When interstitial O near the interface of SiO2 on 4H-SiC(1-100) (5.5 Å into the 4H-SiC from interface 2, bonded to 1 C + 1 Si at charge 0, bonded to 4 Si at charge -2) is calculated with HSE06 (remark: one site in one model; its depth differs with its charge; this method missed its lab check), the transition level above valence band of 4H-SiC (0/-2) is 2.54 eV, the transition level below conduction band of 4H-SiC (0/-2) is 0.59 eV, the transition level above valence band of amorphous SiO2 (0/-2) is 5.03 eV and the transition level below conduction band of amorphous SiO2 (0/-2) is 2.44 eV.

We ran TASK on a C dangling bond (backed by three Si) with B in place of the C near the interface of Al2O3 on 4H-SiC(0001) (1.1 Å into the 4H-SiC from interface 2, the C face, (000-1), of 4H-SiC against Al2O3) (remark: one site in one model; one charge is only metastable; the same calculation in HSE06 missed its lab check) and found that its transition level above valence band of 4H-SiC (+2/+1) is -0.63 eV.